- AlCl2I(a) → AlClI(a) + Cl(a) on the Al-terminated (10-11) face of Ni2Al3: r²SCAN+rVV10//rev-vdW-DF2 (remark: the same calculation in rev-vdW-DF2 missed its lab check) reaction barrier measured from the adsorbed reactant 0.47 eV, energy of the activated complex relative to the reactant in the gas phase -2.34 eV
- dissociation step *Ru(CH$_{2}$CHCHCH$_{2}$)(CO)$_{3}$ → *Ru(CO)$_{3}$ + *CH$_{2}$CHCHCH$_{2}$ on O/Ru(0001) with 10.1 O atoms per nm² already on the surface, in-plane cell area 1.59 nm²: optB88-vdW//rev-vdW-DF2 (remark: the same calculation in rev-vdW-DF2 missed its lab check on clean surfaces' barriers; a ligand is bound by another atom than usual; the barrier may be too high, as the path starts above the reactants' lowest state; only an estimate, as no saddle converged) reaction barrier measured from the adsorbed reactant 0.46 eV